Computed values

Compound, Method, Remark, "kex,down per path (T = 25 °C) [s⁻¹]", "kex,down per path (T = 100 °C) [s⁻¹]", "kex,down per path (T = 250 °C) [s⁻¹]", "kex,down per path (T = 400 °C) [s⁻¹]"
"single Cu adatom at an Al-substituted close-packed step of Cu(100), with every second edge atom replaced by Al", transition-state theory on r2SCAN+rVV10, "this method missed its lab check on barriers; the added element's arrangement is assumed; the prefactor is assumed, and may be tenfold off", 950, 80000, 1.3e+07, 2.1e+08